Relaxed structures from a DFT study of Sc on Hf's site next to interstitial Li in HfO2 (P21/c)

They can include metastable forms and reference structures, such as a clean host or a free molecule. Learned potentials proposed many of the starting structures, and made any amorphous part.

A periodic cell (Hf47LiO96Sc, charge +1, net moment 1 μB), relaxed in HSE06:
145
Lattice="-4.2463 10.3485 -5.2284 4.2463 10.3485 5.2284 11.134 -5.1742 -5.2284" pbc="T T T"
Hf 7.785 7.568 -8.937
O 6.198 6.42 -7.958
O 6.689 3.905 -7.726
O 6.666 9.09 -7.733
O 8.55 1.661 -7.052
O 3.376 6.886 -7.034
O 8.519 6.891 -7.049
Hf 5.123 2.789 -6.752
Hf 5.107 7.962 -6.752
Hf -0.047 7.989 -6.73
Hf 7.372 0.178 -6.305
Hf 2.211 5.372 -6.304
Hf 7.349 5.387 -6.314
Hf 2.204 10.562 -6.303
Hf 7.338 10.563 -6.313
O 9.025 -1.052 -5.98
O 3.94 4.296 -6.038
O 9.061 4.296 -6.018
O -1.224 9.489 -6.023
O 3.927 9.469 -6.043
O 9.056 9.48 -6.032
O 10.844 -3.783 -5.313
O 5.792 1.314 -5.348
O 10.889 1.33 -5.339
O 0.648 6.517 -5.338
O 5.777 6.504 -5.344
O 10.902 6.521 -5.33
O 0.634 11.683 -5.338
O 5.767 11.685 -5.34
O 10.892 11.686 -5.342
O 6.251 3.834 -5.119
O 1.098 9.027 -5.104
O 6.245 9.016 -5.119
Li 9.107 -2.834 -4.956
O 8.111 0.855 -4.44
O 2.956 6.041 -4.422
O 8.097 6.054 -4.43
O -2.188 11.237 -4.434
O 2.954 11.224 -4.43
O 8.077 11.214 -4.424
Hf 9.839 -0.208 -4.15
Hf 4.682 4.958 -4.145
Hf 9.804 4.959 -4.137
Hf -0.471 10.142 -4.135
Hf 4.672 10.132 -4.147
Hf 9.792 10.141 -4.144
Hf 9.821 15.281 -4.125
Hf 6.902 2.36 -3.712
Hf 12.039 2.374 -3.698
Hf 6.903 7.546 -3.701
Hf 1.776 7.553 -3.699
Hf 12.036 7.601 -3.741
Hf 1.759 12.716 -3.696
Hf 6.895 12.711 -3.69
Hf 12.031 12.706 -3.699
O 8.632 -1.781 -3.459
O 3.525 3.444 -3.432
O 8.617 3.454 -3.42
O -1.653 8.648 -3.401
O 3.493 8.644 -3.415
O 8.635 8.628 -3.41
O -1.63 13.819 -3.418
O 3.483 13.789 -3.415
O 8.619 13.806 -3.432
O 5.332 1.245 -2.729
O 10.464 1.248 -2.726
O 5.335 6.43 -2.729
O 10.529 6.422 -2.689
O 0.197 6.456 -2.726
O 0.189 11.607 -2.722
O 5.326 11.596 -2.729
O 10.464 11.585 -2.725
O 5.287 16.759 -2.701
O 0.781 3.989 -2.577
O 5.796 -1.268 -2.482
O 5.822 3.913 -2.504
O 10.914 3.901 -2.493
O 0.675 9.106 -2.49
O 5.814 9.088 -2.505
O 10.96 9.06 -2.492
O 0.678 14.274 -2.503
O 5.805 14.259 -2.515
O 2.514 1.73 -1.815
O 7.641 1.695 -1.828
O 12.763 1.735 -1.796
O 2.521 6.912 -1.813
O 7.658 6.871 -1.82
O 2.499 12.065 -1.791
O 7.648 12.057 -1.821
O 2.501 17.252 -1.815
Sc -0.682 2.897 -1.681
O 12.847 6.924 -1.73
Hf 4.239 2.805 -1.53
Hf 9.337 2.778 -1.537
Hf -0.889 7.974 -1.529
Hf 4.236 7.986 -1.526
Hf 9.354 7.972 -1.523
Hf 4.228 13.145 -1.527
Hf -0.899 13.154 -1.537
Hf 1.31 0.252 -1.082
Hf 1.356 5.405 -1.089
Hf 6.456 5.384 -1.091
Hf 1.329 10.558 -1.073
Hf 6.459 10.559 -1.094
Hf 1.334 15.747 -1.096
Hf 11.5 5.309 -1.047
O 3.075 4.32 -0.81
O 8.182 4.291 -0.795
O 13.301 4.373 -0.839
O 3.053 9.49 -0.787
O 8.181 9.469 -0.805
O 3.061 14.669 -0.826
O 4.895 6.513 -0.117
O 9.991 6.496 -0.082
O 4.893 11.678 -0.12
O 5.374 3.842 0.114
O 10.498 3.849 0.113
O 0.292 3.895 0.111
O 0.241 9.021 0.126
O 5.372 9.023 0.113
O 10.483 8.997 0.129
O 0.239 14.202 0.107
O 5.37 14.186 0.081
O 0.216 19.374 0.115
O 7.191 6.043 0.807
O 2.092 6.069 0.801
O 12.327 6.093 0.793
O 7.215 11.223 0.785
O 2.085 16.417 0.778
O 2.069 11.226 0.872
Hf 8.883 4.944 1.101
Hf 3.803 4.968 1.082
Hf 3.809 10.142 1.095
Hf 8.914 10.138 1.082
Hf 3.809 15.331 1.062
Hf 6.019 7.556 1.524
Hf 6.047 12.729 1.503
Hf 11.037 7.544 1.593
O 2.616 8.639 1.816
O 7.743 8.635 1.817
O 2.624 13.842 1.779
O 4.442 6.446 2.501
O 4.479 11.618 2.484
O 4.923 9.109 2.732
Hf 3.355 7.982 3.693

A periodic cell (Hf47LiO96Sc), relaxed in HSE06:
145
Lattice="-4.2463 10.3485 -5.2284 4.2463 10.3485 5.2284 11.134 -5.1742 -5.2284" pbc="T T T"
Hf 7.775 7.571 -8.943
O 6.202 6.424 -7.953
O 6.688 3.912 -7.724
O 6.66 9.094 -7.731
O 8.541 1.689 -7.046
O 3.372 6.889 -7.032
O 8.519 6.892 -7.048
Hf 5.122 2.788 -6.75
Hf 5.107 7.961 -6.761
Hf -0.05 7.991 -6.73
Hf 7.384 0.185 -6.301
Hf 2.209 5.372 -6.303
Hf 7.346 5.393 -6.317
Hf 2.211 10.571 -6.308
Hf 7.342 10.565 -6.316
O 3.929 9.473 -6.053
O 9.063 -0.955 -5.985
O 3.935 4.296 -6.031
O 9.057 4.299 -6.025
O -1.224 9.492 -6.025
O 9.053 9.47 -6.022
O 10.83 -3.795 -5.323
O 5.787 1.317 -5.341
O 10.893 1.337 -5.34
O 0.646 6.518 -5.336
O 5.766 6.506 -5.347
O 10.898 6.509 -5.332
O 0.637 11.687 -5.339
O 5.768 11.678 -5.348
O 10.895 11.686 -5.34
Li 8.984 -2.813 -5.081
O 6.248 3.837 -5.115
O 1.098 9.029 -5.108
O 6.241 9.014 -5.119
O 8.1 0.864 -4.42
O 2.952 6.04 -4.423
O 8.083 6.053 -4.431
O -2.188 11.245 -4.439
O 2.953 11.22 -4.433
O 8.085 11.227 -4.434
Hf 9.834 -0.209 -4.16
Hf 4.675 10.133 -4.151
Hf 4.679 4.959 -4.144
Hf 9.804 4.965 -4.142
Hf -0.47 10.145 -4.139
Hf 9.802 10.134 -4.136
Hf 9.815 15.281 -4.127
Hf 6.907 2.367 -3.702
Hf 12.037 2.376 -3.702
Hf 6.901 7.549 -3.7
Hf 1.773 7.552 -3.698
Hf 12.05 7.558 -3.667
Hf 1.763 12.72 -3.699
Hf 6.9 12.72 -3.704
Hf 12.031 12.711 -3.698
O 8.63 -1.792 -3.48
O 3.518 3.448 -3.427
O 8.621 3.462 -3.416
O 3.493 8.639 -3.424
O 8.615 8.641 -3.405
O -1.647 8.651 -3.406
O -1.634 13.822 -3.409
O 3.488 13.794 -3.424
O 8.613 13.813 -3.405
O 5.335 1.248 -2.726
O 10.467 1.263 -2.728
O 0.193 6.45 -2.726
O 5.33 6.431 -2.731
O 10.451 6.428 -2.715
O 0.192 11.608 -2.725
O 5.33 11.601 -2.739
O 10.463 11.603 -2.728
O 5.285 16.759 -2.701
O 0.75 3.966 -2.573
O 5.796 -1.265 -2.484
O 5.815 3.918 -2.5
O 10.935 3.924 -2.503
O 0.677 9.103 -2.498
O 5.804 9.092 -2.504
O 10.93 9.091 -2.488
O 0.68 14.265 -2.496
O 5.807 14.262 -2.513
O 2.518 1.724 -1.817
O 7.645 1.713 -1.814
O 12.778 1.707 -1.819
O 2.517 6.897 -1.82
O 7.644 6.884 -1.815
O 12.768 6.917 -1.764
O 2.511 12.062 -1.813
O 7.647 12.054 -1.819
O 2.499 17.25 -1.808
Sc -0.776 2.841 -1.715
Hf 4.235 2.807 -1.529
Hf 9.364 2.802 -1.533
Hf -0.887 7.98 -1.528
Hf 4.23 7.978 -1.53
Hf 9.358 7.973 -1.523
Hf 4.231 13.149 -1.536
Hf -0.895 13.151 -1.521
Hf 1.301 0.252 -1.084
Hf 1.334 5.384 -1.091
Hf 6.457 5.39 -1.087
Hf 11.585 5.393 -1.097
Hf 1.332 10.568 -1.077
Hf 6.46 10.561 -1.095
Hf 1.33 15.735 -1.086
O 3.067 4.313 -0.809
O 8.176 4.297 -0.802
O 13.294 4.294 -0.782
O 3.051 9.477 -0.798
O 8.177 9.469 -0.797
O 3.065 14.67 -0.829
O 4.892 6.513 -0.117
O 10.002 6.499 -0.088
O 4.895 11.681 -0.13
O 5.368 3.846 0.117
O 10.492 3.841 0.109
O 0.301 3.892 0.124
O 0.241 9.021 0.114
O 5.369 9.021 0.115
O 10.488 9 0.132
O 0.238 14.196 0.124
O 5.372 14.188 0.082
O 0.235 19.376 0.122
O 7.197 6.047 0.804
O 2.095 6.074 0.789
O 12.326 6.083 0.806
O 2.08 11.227 0.814
O 7.214 11.225 0.787
O 2.086 16.414 0.786
Hf 8.906 4.943 1.082
Hf 3.793 4.965 1.085
Hf 3.801 10.138 1.087
Hf 8.915 10.141 1.081
Hf 3.81 15.325 1.067
Hf 6.018 7.55 1.528
Hf 6.038 12.729 1.508
Hf 11.033 7.54 1.592
O 2.61 8.65 1.824
O 7.742 8.636 1.82
O 2.615 13.842 1.76
O 4.448 6.432 2.499
O 4.488 11.602 2.47
O 4.921 9.099 2.736
Hf 3.353 7.981 3.702

A periodic cell (Hf47LiO96Sc, charge +1, net moment 1 μB), relaxed in DD-r2SCAN (22% exact exchange):
145
Lattice="-4.2408 10.328 -5.2028 4.2408 10.328 5.2028 11.0645 -5.164 -5.2028" pbc="T T T"
Hf 7.721 7.556 -8.894
O 6.14 6.405 -7.914
O 6.641 3.899 -7.693
O 6.618 9.073 -7.701
O 8.476 1.676 -7.002
O 3.326 6.89 -6.981
O 8.443 6.898 -6.997
Hf 5.081 2.78 -6.718
Hf 5.064 7.944 -6.717
Hf -0.065 7.971 -6.697
Hf 7.321 0.173 -6.272
Hf 2.181 5.357 -6.273
Hf 7.293 5.374 -6.284
Hf 2.173 10.539 -6.272
Hf 7.282 10.539 -6.284
O 8.975 -1.032 -5.958
O 3.918 4.308 -6.026
O 9.014 4.307 -6.006
O -1.221 9.492 -6.013
O 3.904 9.47 -6.029
O 9.01 9.482 -6.021
O 10.768 -3.771 -5.286
O 5.742 1.313 -5.316
O 10.816 1.329 -5.309
O 0.624 6.507 -5.308
O 5.728 6.493 -5.312
O 10.827 6.51 -5.301
O 0.609 11.663 -5.307
O 5.718 11.663 -5.309
O 10.817 11.666 -5.312
O 6.212 3.825 -5.099
O 1.083 9.008 -5.084
O 6.206 8.996 -5.099
Li 9.04 -2.834 -4.943
O 8.044 0.838 -4.4
O 2.915 6.008 -4.382
O 8.031 6.022 -4.391
O -2.207 11.193 -4.395
O 2.912 11.181 -4.39
O 8.011 11.171 -4.384
Hf 9.778 -0.207 -4.13
Hf 4.648 4.952 -4.124
Hf 9.747 4.953 -4.117
Hf -0.479 10.125 -4.115
Hf 4.639 10.115 -4.126
Hf 9.735 10.124 -4.124
Hf 9.762 15.255 -4.106
Hf 6.856 2.36 -3.694
Hf 11.967 2.372 -3.681
Hf 1.756 7.542 -3.682
Hf 6.859 7.535 -3.684
Hf 11.968 7.587 -3.732
Hf 1.739 12.694 -3.679
Hf 6.85 12.688 -3.672
Hf 11.959 12.684 -3.682
O 8.586 -1.79 -3.45
O 3.514 3.415 -3.435
O 8.579 3.429 -3.421
O -1.64 8.611 -3.403
O 3.482 8.605 -3.417
O 8.601 8.589 -3.412
O 3.472 13.74 -3.417
O -1.616 13.771 -3.421
O 8.58 13.761 -3.433
O 5.292 1.242 -2.711
O 10.398 1.244 -2.707
O 0.183 6.441 -2.71
O 5.296 6.417 -2.711
O 10.469 6.409 -2.672
O 0.175 11.582 -2.704
O 5.287 11.572 -2.71
O 10.399 11.559 -2.707
O 5.248 16.725 -2.683
O 0.779 3.986 -2.57
O 5.765 -1.261 -2.474
O 5.792 3.909 -2.497
O 10.859 3.894 -2.486
O 10.912 9.04 -2.483
O 0.671 9.089 -2.484
O 5.786 9.073 -2.498
O 0.674 14.248 -2.497
O 5.776 14.233 -2.507
O 7.582 1.713 -1.8
O 2.48 1.75 -1.787
O 12.68 1.752 -1.769
O 2.489 6.921 -1.787
O 7.602 6.878 -1.793
O 2.467 12.063 -1.765
O 7.592 12.053 -1.793
O 2.468 17.24 -1.787
Sc -0.673 2.896 -1.667
O 12.774 6.92 -1.71
Hf 4.216 2.796 -1.522
Hf 9.288 2.768 -1.529
Hf -0.887 7.955 -1.521
Hf 4.215 7.967 -1.519
Hf 9.308 7.952 -1.515
Hf -0.897 13.125 -1.531
Hf 4.205 13.116 -1.52
Hf 1.298 0.248 -1.079
Hf 1.348 5.395 -1.085
Hf 6.421 5.37 -1.086
Hf 1.319 10.534 -1.07
Hf 6.424 10.534 -1.089
Hf 1.323 15.714 -1.093
Hf 11.438 5.291 -1.042
O 13.247 4.387 -0.855
O 3.075 4.334 -0.826
O 8.155 4.304 -0.809
O 3.051 9.492 -0.803
O 8.155 9.471 -0.821
O 3.058 14.661 -0.842
O 4.865 6.503 -0.112
O 9.938 6.483 -0.078
O 4.864 11.657 -0.116
O 5.356 3.832 0.108
O 10.452 3.837 0.11
O 0.301 3.885 0.104
O 0.247 9.002 0.12
O 5.353 9.004 0.107
O 10.44 8.975 0.124
O 0.245 14.173 0.099
O 5.35 14.155 0.076
O 0.221 19.335 0.109
O 2.072 6.037 0.815
O 7.142 6.01 0.823
O 12.262 6.07 0.801
O 7.167 11.178 0.8
O 2.063 16.364 0.79
O 2.048 11.184 0.88
Hf 8.843 4.937 1.098
Hf 3.79 4.962 1.076
Hf 3.794 10.126 1.089
Hf 8.876 10.121 1.077
Hf 3.795 15.304 1.056
Hf 5.992 7.546 1.516
Hf 6.022 12.706 1.493
Hf 10.986 7.532 1.587
O 2.622 8.602 1.789
O 7.726 8.596 1.788
O 2.63 13.796 1.754
O 4.421 6.431 2.493
O 4.459 11.593 2.475
O 4.913 9.093 2.713
Hf 3.349 7.965 3.675

A periodic cell (Hf47LiO96Sc), relaxed in DD-r2SCAN (22% exact exchange):
145
Lattice="-4.2408 10.328 -5.2028 4.2408 10.328 5.2028 11.0645 -5.164 -5.2028" pbc="T T T"
Hf 7.71 7.556 -8.9
O 6.143 6.408 -7.909
O 6.641 3.904 -7.691
O 6.612 9.076 -7.699
O 8.466 1.702 -6.994
O 3.323 6.892 -6.98
O 8.444 6.896 -6.995
Hf 5.08 2.779 -6.716
Hf 5.064 7.942 -6.727
Hf -0.068 7.971 -6.696
Hf 7.327 0.181 -6.27
Hf 2.18 5.358 -6.273
Hf 7.291 5.378 -6.286
Hf 2.181 10.546 -6.277
Hf 7.286 10.54 -6.285
O 9.01 -0.94 -5.968
O 3.914 4.307 -6.018
O 9.01 4.309 -6.013
O -1.22 9.492 -6.013
O 3.906 9.472 -6.039
O 9.006 9.47 -6.01
O 10.757 -3.788 -5.293
O 5.737 1.315 -5.309
O 10.819 1.333 -5.309
O 0.623 6.506 -5.306
O 5.717 6.494 -5.315
O 10.824 6.497 -5.3
O 0.613 11.664 -5.307
O 5.719 11.656 -5.316
O 10.82 11.663 -5.308
Li 8.92 -2.817 -5.065
O 6.21 3.827 -5.095
O 1.085 9.008 -5.087
O 6.203 8.993 -5.099
O 8.034 0.842 -4.38
O 2.912 6.007 -4.383
O 8.018 6.02 -4.391
O -2.204 11.2 -4.399
O 2.913 11.177 -4.392
O 8.019 11.184 -4.394
Hf 9.774 -0.208 -4.138
Hf 4.647 4.951 -4.122
Hf 9.747 4.957 -4.121
Hf -0.478 10.127 -4.118
Hf 4.642 10.115 -4.129
Hf 9.745 10.116 -4.115
Hf 9.758 15.252 -4.107
Hf 6.862 2.365 -3.683
Hf 11.966 2.373 -3.684
Hf 1.753 7.54 -3.68
Hf 6.856 7.536 -3.683
Hf 11.982 7.544 -3.65
Hf 1.743 12.697 -3.681
Hf 6.854 12.697 -3.686
Hf 11.961 12.688 -3.68
O 8.586 -1.802 -3.472
O 3.507 3.419 -3.429
O 8.584 3.434 -3.417
O -1.634 8.612 -3.407
O 3.481 8.6 -3.424
O 8.578 8.602 -3.406
O 3.477 13.745 -3.426
O -1.621 13.772 -3.41
O 8.575 13.767 -3.404
O 5.295 1.243 -2.707
O 10.402 1.256 -2.71
O 0.179 6.433 -2.709
O 5.291 6.415 -2.712
O 10.388 6.412 -2.696
O 0.178 11.581 -2.706
O 5.291 11.575 -2.72
O 10.398 11.576 -2.709
O 5.247 16.723 -2.683
O 0.748 3.96 -2.564
O 5.765 -1.26 -2.475
O 5.787 3.912 -2.492
O 10.882 3.916 -2.496
O 0.674 9.085 -2.49
O 5.776 9.075 -2.497
O 10.877 9.073 -2.481
O 0.676 14.237 -2.489
O 5.779 14.236 -2.506
O 2.487 1.741 -1.79
O 7.589 1.729 -1.786
O 12.696 1.722 -1.792
O 2.486 6.903 -1.792
O 7.588 6.889 -1.788
O 2.48 12.057 -1.786
O 7.591 12.05 -1.791
O 2.467 17.235 -1.78
Sc -0.771 2.832 -1.702
O 12.692 6.917 -1.742
Hf 4.213 2.797 -1.521
Hf 9.316 2.792 -1.525
Hf -0.885 7.96 -1.52
Hf 4.208 7.958 -1.521
Hf 9.311 7.953 -1.515
Hf -0.893 13.12 -1.512
Hf 4.208 13.119 -1.528
Hf 1.291 0.247 -1.08
Hf 1.325 5.37 -1.087
Hf 6.422 5.375 -1.082
Hf 11.525 5.378 -1.092
Hf 1.322 10.543 -1.073
Hf 6.424 10.536 -1.09
Hf 1.32 15.699 -1.081
O 3.065 4.324 -0.824
O 8.149 4.309 -0.815
O 13.24 4.301 -0.794
O 3.049 9.477 -0.813
O 8.151 9.47 -0.811
O 3.064 14.661 -0.844
O 4.862 6.501 -0.111
O 9.948 6.487 -0.082
O 4.866 11.658 -0.124
O 5.35 3.835 0.111
O 10.449 3.832 0.105
O 0.304 3.877 0.116
O 0.246 8.999 0.109
O 5.351 8.999 0.109
O 10.444 8.978 0.127
O 0.244 14.165 0.119
O 5.352 14.156 0.078
O 0.241 19.334 0.116
O 2.073 6.04 0.803
O 7.151 6.013 0.819
O 12.262 6.06 0.813
O 2.059 11.183 0.826
O 7.167 11.18 0.802
O 2.065 16.36 0.8
Hf 8.868 4.935 1.078
Hf 3.78 4.957 1.08
Hf 3.788 10.119 1.081
Hf 8.877 10.123 1.077
Hf 3.797 15.297 1.062
Hf 5.992 7.537 1.521
Hf 6.013 12.705 1.5
Hf 10.982 7.528 1.585
O 2.624 13.792 1.733
O 2.617 8.611 1.797
O 7.724 8.596 1.793
O 4.427 6.415 2.493
O 4.471 11.574 2.462
O 4.912 9.081 2.718
Hf 3.349 7.96 3.685

A periodic cell (Hf47LiO96Sc), relaxed in r2SCAN:
145
Lattice="-4.2421 10.3633 -5.2226 4.2421 10.3633 5.2226 11.0983 -5.1817 -5.2226" pbc="T T T"
Hf 7.741 7.578 -8.935
O 6.167 6.429 -7.942
O 6.672 3.918 -7.718
O 6.644 9.108 -7.726
O 8.498 1.709 -7.019
O 3.344 6.916 -7.005
O 8.477 6.92 -7.02
Hf 5.088 7.975 -6.751
Hf 5.104 2.793 -6.74
Hf -0.056 8.003 -6.72
Hf 7.353 0.187 -6.295
Hf 2.194 5.38 -6.299
Hf 7.316 5.401 -6.312
Hf 2.195 10.587 -6.302
Hf 7.312 10.581 -6.311
O 3.923 9.504 -6.063
O 9.039 -0.94 -5.994
O 3.93 4.321 -6.044
O 9.038 4.324 -6.038
O -1.215 9.525 -6.037
O 9.034 9.502 -6.035
O 10.789 -3.801 -5.315
O 5.755 1.32 -5.332
O 10.848 1.339 -5.331
O 0.629 6.529 -5.328
O 5.735 6.516 -5.337
O 10.855 6.52 -5.322
O 0.619 11.705 -5.33
O 5.737 11.696 -5.339
O 10.85 11.704 -5.331
Li 8.952 -2.831 -5.083
O 6.236 3.839 -5.112
O 1.099 9.038 -5.104
O 6.229 9.023 -5.117
O 8.061 0.845 -4.394
O 2.927 6.027 -4.397
O 8.045 6.04 -4.406
O -2.199 11.239 -4.414
O 2.929 11.215 -4.407
O 8.047 11.222 -4.409
Hf 9.804 -0.213 -4.152
Hf 4.666 4.963 -4.137
Hf 9.777 4.969 -4.135
Hf 4.661 10.145 -4.144
Hf 9.776 10.145 -4.129
Hf -0.47 10.157 -4.131
Hf 9.788 15.299 -4.12
Hf 6.882 2.369 -3.699
Hf 11.997 2.376 -3.7
Hf 1.761 7.56 -3.695
Hf 6.875 7.557 -3.699
Hf 12.014 7.564 -3.665
Hf 1.751 12.735 -3.697
Hf 6.874 12.736 -3.702
Hf 11.992 12.726 -3.696
O 8.609 -1.806 -3.486
O 3.518 3.431 -3.444
O 8.607 3.446 -3.432
O -1.634 8.642 -3.421
O 3.492 8.63 -3.439
O 8.601 8.632 -3.422
O -1.621 13.82 -3.425
O 3.488 13.792 -3.441
O 8.598 13.813 -3.42
O 5.308 1.247 -2.719
O 10.426 1.26 -2.722
O 5.303 6.437 -2.725
O 10.411 6.434 -2.709
O 0.18 6.455 -2.721
O 0.179 11.621 -2.718
O 5.304 11.614 -2.733
O 10.423 11.615 -2.721
O 5.259 16.779 -2.695
O 0.76 3.976 -2.574
O 5.786 -1.264 -2.482
O 5.807 3.926 -2.5
O 10.914 3.93 -2.503
O 0.683 9.117 -2.497
O 5.797 9.107 -2.504
O 10.909 9.105 -2.488
O 0.685 14.286 -2.496
O 5.8 14.285 -2.513
O 2.497 1.747 -1.794
O 7.611 1.735 -1.791
O 12.73 1.728 -1.797
O 2.496 6.927 -1.797
O 7.61 6.913 -1.792
O 2.491 12.098 -1.791
O 7.613 12.091 -1.796
O 2.478 17.294 -1.785
Sc -0.765 2.849 -1.707
O 12.725 6.939 -1.749
Hf 4.226 2.811 -1.525
Hf 9.342 2.807 -1.529
Hf -0.883 7.992 -1.524
Hf 4.221 7.99 -1.525
Hf 9.336 7.985 -1.519
Hf -0.891 13.17 -1.516
Hf 4.222 13.169 -1.533
Hf 1.294 0.252 -1.085
Hf 1.328 5.393 -1.093
Hf 6.436 5.398 -1.088
Hf 11.55 5.401 -1.098
Hf 1.325 10.584 -1.079
Hf 6.439 10.577 -1.096
Hf 1.322 15.758 -1.087
O 3.071 4.338 -0.828
O 8.167 4.323 -0.82
O 13.27 4.316 -0.8
O 3.056 9.51 -0.817
O 8.169 9.502 -0.817
O 3.069 14.71 -0.849
O 4.87 6.524 -0.113
O 9.967 6.51 -0.085
O 4.874 11.699 -0.127
O 5.365 3.847 0.114
O 10.476 3.843 0.107
O 0.308 3.889 0.116
O 0.251 9.029 0.112
O 5.366 9.03 0.112
O 10.471 9.008 0.13
O 0.248 14.213 0.121
O 5.368 14.204 0.079
O 0.245 19.4 0.119
O 7.168 6.034 0.824
O 2.079 6.06 0.809
O 12.288 6.077 0.82
O 2.066 11.222 0.831
O 7.184 11.218 0.807
O 2.07 16.416 0.806
Hf 8.888 4.947 1.083
Hf 3.789 4.969 1.086
Hf 3.796 10.149 1.087
Hf 8.898 10.152 1.082
Hf 3.806 15.345 1.067
Hf 6.001 7.558 1.525
Hf 6.023 12.743 1.503
Hf 11.002 7.549 1.59
O 2.625 13.841 1.738
O 2.618 8.641 1.802
O 7.737 8.626 1.798
O 4.43 6.436 2.5
O 4.473 11.614 2.469
O 4.922 9.113 2.731
Hf 3.353 7.993 3.701

A periodic cell (Hf47LiO96Sc, charge +1, net moment 1 μB), relaxed in HSEsol:
145
Lattice="-4.2175 10.3054 -5.1754 4.2175 10.3054 5.1754 11.0328 -5.1527 -5.1754" pbc="T T T"
Hf 7.704 7.536 -8.848
O 6.129 6.391 -7.868
O 6.633 3.892 -7.657
O 6.606 9.055 -7.666
O 8.453 1.677 -6.957
O 3.32 6.888 -6.935
O 8.419 6.894 -6.95
Hf 5.074 2.779 -6.684
Hf 5.059 7.93 -6.681
Hf -0.051 7.956 -6.662
Hf 7.275 5.365 -6.25
Hf 7.288 0.181 -6.243
Hf 2.181 5.35 -6.241
Hf 2.174 10.52 -6.239
Hf 7.264 10.519 -6.249
O 3.919 4.312 -6.004
O 8.995 4.307 -5.984
O -1.201 9.481 -5.99
O 3.905 9.461 -6.005
O 8.992 9.473 -5.999
O 8.942 -1.039 -5.945
O 10.74 -3.767 -5.254
O 5.727 1.313 -5.283
O 10.78 1.323 -5.277
O 0.63 6.494 -5.275
O 5.713 6.48 -5.278
O 10.796 6.495 -5.266
O 0.614 11.638 -5.273
O 5.705 11.64 -5.276
O 10.785 11.64 -5.278
O 6.199 3.815 -5.077
O 1.09 8.987 -5.062
O 6.193 8.975 -5.078
Li 9.01 -2.842 -4.925
O 8.02 0.825 -4.374
O 8.003 5.997 -4.357
O 2.904 11.146 -4.357
O 7.984 11.136 -4.352
O -2.196 11.156 -4.361
O 2.907 5.985 -4.349
Hf 9.751 -0.212 -4.106
Hf 4.641 4.938 -4.101
Hf 9.722 4.941 -4.095
Hf -0.467 10.099 -4.092
Hf 4.632 10.091 -4.104
Hf 9.71 10.097 -4.102
Hf 9.739 15.22 -4.084
Hf 6.837 2.352 -3.673
Hf 11.927 2.364 -3.662
Hf 1.753 7.522 -3.662
Hf 6.835 7.515 -3.664
Hf 11.932 7.567 -3.699
Hf 1.736 12.664 -3.658
Hf 6.828 12.66 -3.656
Hf 11.92 12.652 -3.663
O 8.562 -1.792 -3.439
O 3.512 3.397 -3.425
O 8.561 3.411 -3.412
O -1.623 8.58 -3.394
O 3.48 8.576 -3.407
O 8.575 8.56 -3.404
O -1.6 13.729 -3.412
O 3.471 13.699 -3.41
O 8.561 13.722 -3.426
O 5.277 1.238 -2.691
O 10.364 1.239 -2.689
O 0.186 6.423 -2.69
O 5.277 6.401 -2.69
O 10.428 6.396 -2.655
O 5.271 11.547 -2.692
O 10.363 11.536 -2.686
O 0.178 11.554 -2.683
O 5.232 16.687 -2.663
O 0.779 3.974 -2.56
O 5.748 -1.255 -2.466
O 5.778 3.902 -2.489
O 10.829 3.892 -2.479
O 10.867 9.031 -2.479
O 0.674 9.07 -2.476
O 5.769 9.055 -2.49
O 0.677 14.217 -2.488
O 5.762 14.205 -2.499
O 7.557 1.72 -1.782
O 2.471 1.756 -1.768
O 2.476 6.915 -1.766
O 7.57 6.875 -1.773
O 7.562 12.04 -1.775
O 2.456 17.213 -1.768
O 12.631 1.762 -1.749
Sc -0.672 2.875 -1.665
O 12.722 6.935 -1.685
O 2.456 12.048 -1.745
Hf 4.206 2.793 -1.514
Hf 9.265 2.771 -1.52
Hf -0.878 7.94 -1.513
Hf 9.277 7.939 -1.508
Hf 4.203 7.952 -1.51
Hf -0.888 13.098 -1.52
Hf 4.196 13.09 -1.513
Hf 1.295 0.249 -1.073
Hf 1.339 5.382 -1.081
Hf 6.396 5.362 -1.079
Hf 1.313 10.514 -1.063
Hf 6.4 10.516 -1.084
Hf 1.318 15.68 -1.085
Hf 11.406 5.3 -1.042
O 13.21 4.392 -0.861
O 3.069 4.333 -0.83
O 8.132 4.307 -0.814
O 3.045 9.482 -0.807
O 8.132 9.464 -0.826
O 3.056 14.641 -0.849
O 4.845 6.49 -0.105
O 9.903 6.474 -0.073
O 4.846 11.633 -0.111
O 5.337 3.822 0.103
O 10.419 3.831 0.101
O 0.291 3.872 0.096
O 0.247 8.977 0.112
O 5.335 8.982 0.101
O 10.402 8.957 0.118
O 0.246 14.138 0.095
O 5.334 14.123 0.07
O 0.223 19.288 0.103
O 2.055 6.01 0.821
O 7.111 5.986 0.828
O 12.215 6.046 0.809
O 7.135 11.143 0.805
O 2.051 16.314 0.797
O 2.034 11.148 0.887
Hf 3.776 4.947 1.071
Hf 8.816 4.924 1.09
Hf 3.782 10.099 1.084
Hf 8.844 10.096 1.073
Hf 3.785 15.266 1.051
Hf 5.965 7.525 1.509
Hf 5.995 12.675 1.485
Hf 10.942 7.515 1.578
O 2.627 13.752 1.731
O 2.615 8.571 1.77
O 7.701 8.565 1.77
O 4.399 6.414 2.487
O 4.443 11.563 2.464
O 4.893 9.072 2.694
Hf 3.336 7.948 3.655
